At the PBEsol on r²SCAN geometries level, substitutional boron on an tantalum site in a-TaB₂ (averaged over sites) (remark: not checked against measurements; a learned potential made the glass; some hops differ from the host atom's; only 2 sites gave a value; sites were chosen for an easy hop of the host's atom) shows a vacancy-assisted diffusion activation energy measured from the Ta self-diffusion value (difference of migration barriers, less the binding to the vacancy) of -2.16 eV.
At the r2SCAN meta-GGA level, Sn on Ta's site in amorphous Ta4N (mean over sites) (remark: not checked against measurements; a learned potential made the glass; other atoms move most in some hops; some hops don't start from their lowest state; some hops differ from the host atom's; only 2 sites gave a value; sites were chosen for an easy hop of the host's atom) shows a vacancy-assisted diffusion activation energy measured from the Ta self-diffusion value (difference of migration barriers, less the binding to the vacancy) of -0.32 eV.
According to r2SCAN meta-GGA, substitutional yttrium on an tantalum site in a-TaC (averaged over sites) (remark: not checked against measurements; a learned potential made the glass; some hops end in hardly any well; some hops differ from the host atom's; sites were chosen for an easy hop of the host's atom) has a vacancy-assisted diffusion activation energy measured from the Ta self-diffusion value (difference of migration barriers, less the binding to the vacancy) of -1.67 eV.